Calculations on Sc3NiGa3Ge2 (space group P-62m) with SevenNet-0 (machine-learned potential) yield a lowest optical phonon at the zone centre (negative if imaginary) of 78.30 cm⁻¹.
With r²SCAN, we obtain for a neutral Au_{In} center (10-fold site) in AuAg4In7 (space group Amm2) (24-atom cell) a mean outward shift of the defect site's first shell of neighbours of -0.059 Å and a largest shift of a host atom of 0.223 Å.